Simulation summary

We ran r2SCAN on rhombohedral Zn2MnAl3S8 (R-3m) and found that its band centre from the Fermi level (filled shells, S 3p) is -3.67 eV. When monoclinic PaTe2Cl2 (C2/m) is calculated with r2SCAN+rVV10, the band centre from the Fermi level (filled shells, Te 5p) is -2.68 eV, the electrons per atom (filled shells, Cl 3p) is 5.2 and the band centre from the Fermi level (filled shells, Cl 3p) is -4.87 eV. We ran r2SCAN+rVV10 on monoclinic Sr2Ca3LaTe6 (C2/m) and found that its band centre from the Fermi level (filled shells, Te 5p) is -3.71 eV. When rhombohedral Cu4Sn2S5 (R-3m) is calculated with r2SCAN, the band centre from the Fermi level (filled shells, S 3p) is -3.91 eV. When Y8Si3AsTe4 (R-3m) is calculated with r2SCAN+rVV10, the band centre from the Fermi level (filled shells, As 4p) is -2.91 eV, the electrons per atom (filled shells, Te 5s) is 1.6, the band centre from the Fermi level (filled shells, Te 5s) is -12.08 eV, the electrons per atom (filled shells, Te 5p) is 4.6 and the band centre from the Fermi level (filled shells, Te 5p) is -3.72 eV. We ran r2SCAN+rVV10 on orthorhombic Y7SbAs5 (Cmcm) and found that its band centre from the Fermi level (filled shells, As 4s) is -11.01 eV, its electrons per atom (filled shells, As 4p) is 3.9 and its band centre from the Fermi level (filled shells, As 4p) is -2.95 eV. When SrLaTe2 (R-3m) is calculated with r2SCAN+rVV10, the band centre from the Fermi level (filled shells, Te 5p) is -3.83 eV. We ran r2SCAN+rVV10 on monoclinic Cu2AlTe3 (Cc) and found that its band centre from the Fermi level (filled shells, Te 5p) is -3.01 eV. When orthorhombic Ce2Pb3Bi3 (Pmmm) is calculated with r2SCAN+rVV10, the band centre from the Fermi level (filled shells, Pb 6p) is -2.60 eV, the electrons per atom (filled shells, Bi 6s) is 1.7, the band centre from the Fermi level (filled shells, Bi 6s) is -10.93 eV, the electrons per atom (filled shells, Bi 6p) is 3.2 and the band centre from the Fermi level (filled shells, Bi 6p) is -2.63 eV. We ran r2SCAN+rVV10 on monoclinic Sr2GaSnP (P21/m) and found that its band centre from the Fermi level (filled shells, Sn 5p) is -1.74 eV, its electrons per atom (filled shells, P 3p) is 4.5 and its band centre from the Fermi level (filled shells, P 3p) is -2.28 eV. When monoclinic ZnGa4Bi (C2/m) is calculated with r2SCAN, the band centre from the Fermi level (filled shells, Bi 6s) is -10.55 eV, the electrons per atom (filled shells, Bi 6p) is 3.0 and the band centre from the Fermi level (filled shells, Bi 6p) is -2.72 eV. We ran r2SCAN+rVV10 on monoclinic Na3Sc2PaTe6 (C2/m) and found that its band centre from the Fermi level (filled shells, Te 5s) is -11.85 eV, its electrons per atom (filled shells, Te 5p) is 4.7 and its band centre from the Fermi level (filled shells, Te 5p) is -3.45 eV.